We ran r2SCAN meta-GGA on Ti₄AlC₂Te (P6̄m2, #187) and found that its DOS near EF (about ±0.2 eV) is 0.299 states/eV per atom.